Computed values

r2SCAN meta-GGA gives Fe3Co4Si (I4/mmm) a ρ_calc of 7.97 g/cm³, a formation energy with respect to competing phases of 13 meV per atom, a cohesive energy of the solid of 5.00 eV per atom and an electronic density of states at the Fermi level N(EF) of 0.23 per eV per atom.

r2SCAN+rVV10 predicts that Lu₃Se₂S₂ (C2/m) has a ρ_calc of 7.50 g/cm³, a formation energy with respect to competing phases of 18 meV per atom, a cohesive energy of the solid of 5.79 eV per atom and an electronic density of states at the Fermi level N(EF) of 0.26 per eV per atom.

rev-vdW-DF2 gives Bi₂O₆C₄ (P-1) (without spin polarization) a ρ_calc of 5.96 g/cm³.

r2SCAN+rVV10 gives Bi₃SbTe₆ (R3m) a ρ_calc of 7.25 g/cm³, a formation energy with respect to competing phases of 1 meV per atom and a cohesive energy of the solid of 2.75 eV per atom.

r2SCAN meta-GGA gives Cu₂Hf (I4/mmm) a ρ_calc of 11.40 g/cm³, a formation energy with respect to competing phases of 60 meV per atom, a cohesive energy of the solid of 4.84 eV per atom and an electronic density of states at the Fermi level N(EF) of 0.47 per eV per atom.

r2SCAN meta-GGA gives FeZrSbO6 (P21/c) a ρ_calc of 5.96 g/cm³, a formation energy with respect to competing phases of 20 meV per atom and a cohesive energy of the solid of 5.63 eV per atom.

r2SCAN meta-GGA predicts that Au₇Pd₃Li₂ (Fmmm) has a ρ_calc of 14.69 g/cm³, a formation energy with respect to competing phases of 28 meV per atom, a cohesive energy of the solid of 3.56 eV per atom and an electronic density of states at the Fermi level N(EF) of 0.30 per eV per atom.

r2SCAN meta-GGA predicts that Hf6In2N (Fm-3m) has a ρ_calc of 12.45 g/cm³, a formation energy with respect to competing phases of 71 meV per atom, a cohesive energy of the solid of 5.85 eV per atom and an electronic density of states at the Fermi level N(EF) of 0.99 per eV per atom.

r2SCAN meta-GGA gives Ni₇As (Fm-3m) a ρ_calc of 9.27 g/cm³, a formation energy with respect to competing phases of 42 meV per atom, a cohesive energy of the solid of 4.48 eV per atom and an electronic density of states at the Fermi level N(EF) of 0.89 per eV per atom.

rev-vdW-DF2 gives Pb₄Sb₃ (R-3m) a ρ_calc of 8.58 g/cm³ and an electronic density of states at the Fermi level N(EF) of 0.40 per eV per atom.

r2SCAN+rVV10 predicts that Sc4Te4Se (C2/m) has a ρ_calc of 5.46 g/cm³, a formation energy with respect to competing phases of 33 meV per atom, a cohesive energy of the solid of 4.81 eV per atom and an electronic density of states at the Fermi level N(EF) of 0.44 per eV per atom.

r2SCAN meta-GGA gives rhombohedral lead metaniobate (R3m) a ρ_calc of 6.55 g/cm³, a formation energy with respect to competing phases of 7 meV per atom and a cohesive energy of the solid of 6.24 eV per atom. Experiment gives it a density of 6.48 g/cm³ (changbaiite).

r2SCAN+U gives Ba2Mn2O5 (Cmcm) a ρ_calc of 5.83 g/cm³ and a formation energy with respect to competing phases of 41 meV per atom.

r2SCAN meta-GGA predicts that Zn2Si3O8 (P4332) has a ρ_calc of 4.60 g/cm³, a formation energy with respect to competing phases of 112 meV per atom and a cohesive energy of the solid of 5.55 eV per atom.

r2SCAN meta-GGA gives Ca2ScSbO6 (P21/c) a ρ_calc of 4.68 g/cm³, a formation energy with respect to competing phases of -54 meV per atom and a cohesive energy of the solid of 5.74 eV per atom.

r2SCAN meta-GGA predicts that AgCsO (I4/mmm) has a ρ_calc of 5.23 g/cm³, a formation energy with respect to competing phases of -71 meV per atom and a cohesive energy of the solid of 3.00 eV per atom. Experimentally, AgCsO (KAgO type, I-4) has a density of 5.26 g/cm³ (X-ray density).